Computed values

DFT (PBE) gives SnPb₃S₂Se₂ in Pmmm, orthorhombic (-2% strain applied along the [100] axis) an E_strained − E_unstrained of 2.097 meV per atom and an applied uniaxial stress (σ > 0 for tension) of -1.173 GPa. PET-OMat-S (machine-learned potential) predicts that Al₂AsSb in P3m1, trigonal (-2% (0001) biaxial strain) has an E_strained − E_unstrained of 8.729 meV per atom and an average in-plane stress (σxx + σyy)/2 (tensile > 0) of -2.621 GPa. MACE-MPA-0 (machine-learned potential) predicts that antimony trioxide in Pccn, orthorhombic (+0.5% (010) biaxial strain) has an E_strained − E_unstrained of 0.157 meV per atom and an average in-plane stress (σxx + σyy)/2 (tensile > 0) of 0.268 GPa. MEAM (force field) predicts that Ni₆FeMn in P4/mmm, tetragonal (+1.5% (001) biaxial strain) has an E_strained − E_unstrained of 3.688 meV per atom and an average in-plane stress (σxx + σyy)/2 (tensile > 0) of 3.413 GPa. PET-OMAD-S (machine-learned potential) gives a sheet of WSSe (+2.4% biaxial strain in its plane) an E_strained − E_unstrained of 17.95 meV per atom and an avg. in-plane σ2D (tension > 0) of 3.760 N/m. PET-OMAD-S (machine-learned potential) predicts that TaHf4C2N3 in R-3m (+2.4% biaxial strain in the (0001) plane) has an E_strained − E_unstrained of 18.31 meV per atom and an average in-plane stress (σxx + σyy)/2 (tensile > 0) of 10.30 GPa. DFT (PBE) predicts that Al₂GeSiO₇ in Cm, monoclinic (+0.5% (001) biaxial strain) has an E_strained − E_unstrained of 0.402 meV per atom and an average in-plane stress (σxx + σyy)/2 (tensile > 0) of 1.219 GPa. DFT (r2SCAN) gives Ga₄SnSe₇ in Pc, monoclinic (-1% strain applied along the [001] axis) an E_strained − E_unstrained of 0.557 meV per atom and an applied uniaxial stress (σ > 0 for tension) of -0.548 GPa. PET-MAD-S 1.6 (machine-learned potential) gives Hf2Ti2AlN3 in P-3m1 (+1.5% biaxial strain in the (0001) plane, other dimensions held) an E_strained − E_unstrained of 7.635 meV per atom and an average in-plane stress (σxx + σyy)/2 (tensile > 0) of 6.290 GPa. DFT (PBEsol) predicts that Ru₃WO₈ in P2/m, monoclinic (+4.5% equibiaxial strain in (001), other strain components zero) has an E_strained − E_unstrained of 71.45 meV per atom and an average in-plane stress (σxx + σyy)/2 (tensile > 0) of 22.17 GPa. PET-OMAD-S (machine-learned potential) predicts that BiScO₂Te in I4mm, tetragonal (-1% (110) biaxial strain) has an E_strained − E_unstrained of 2.194 meV per atom and an average in-plane stress (σxx + σyy)/2 (tensile > 0) of -1.971 GPa. DFT (PBEsol) predicts that SrSnO3 in R-3 (-3% uniaxial strain along [0001]) has an E_strained − E_unstrained of 5.300 meV per atom and an applied uniaxial stress (σ > 0 for tension) of -3.698 GPa.